Calculated properties

Cd2Zn4S3Se3 (P3m1, No. 156) was studied in DFT-PBEsol (remark: without LO-TO splitting), where its top optical phonon equals 320 cm-1.

Pd5CdP (P4/mmm, No. 123) was studied in r2SCAN+rVV10+SOC, where its volume equals 15 Å³/atom.